The neutral Vac_Pb defect in Pb2GaHg2Pt (R-3m) (24-atom supercell, elemental reference states) was studied in DFT-LDA (remark: doubtful: it includes the strain energy of another functional's geometry), where its defect formation enthalpy ΔHf equals 1.97 eV.
L12 Ti3Au(111) surface (13.9 Å slab) was studied in EAM (force field), where its surface energy equals 1.12 J/m2.
K4HgP2 (R-3m) was studied in r2SCAN meta-GGA, where its max. Γ phonon freq. (computed cell) equals 330.3 cm^-1.
Within DFT (PBE), TiHfO4(110) surface (I41md) (9.4 Å slab) is found to have a calculated electronic band gap of 2.93 eV. Measurements on TiHfO4 (orthorhombic, Pbcn) find an optical gap of 3.42 eV (film, annealed, indirect allowed transition, XPS Hf:Ti 0.38:0.62, optical absorption).
LiNO2(010) surface (Imm2) (12.9 Å slab) was studied in DFT (PBE), where its ⟨dNN⟩ equals 1.484 Å, its film thickness t from the outermost nuclear positions equals 12.16 Å and its shortest interatomic distance d_min equals 1.247 Å.
Within DFT (PBEsol), the (010) surface of Si2N2O (Cmc21) (5.5 Å film) (remark: doubtful: it includes the strain energy of another functional's geometry) is found to have a surface energy of 2.14 J/m2.
The Zr_Ti defect in NbTiCN (R3m) (site fraction 1/7) was studied in SevenNet-0 (machine-learned potential), where its substitutional energy equals 0.34 eV.
Within DFT (PBE), the neutral H_i defect in Ge3Si5 (P3m1) (32-atom supercell) is found to have a maximum host-atom displacement of 0.448 Å.
Within DFT (PBE), Ta3TiC3(11-20) surface (R3m) (6.1 Å slab) is found to have a work function φ of 3.41 eV.
The neutral K_In defect in SnInK (F-43m) (24-atom supercell) was studied in DFT (PBE), where its average nearest-neighbor outward relaxation at the defect site equals 0.150 Å and its maximum host-atom displacement equals 0.150 Å.
Within DFT (PBEsol), SnSi3(100) surface (Pmma) (5.9 Å thick hydrogen-passivated film) is found to have a nucleus-to-nucleus film thickness excluding hydrogen atoms of 4.329 Å and a minimum interatomic distance excluding H atoms of 2.347 Å.
Cs2NO8I (I-4m2) was studied in DFT (PBE) (remark: doubtful: the average over energy may be far from the value at the Fermi level itself, and can even change the other way), where its density of states within about 0.4 eV of the Fermi energy equals 0.640 states/eV per atom.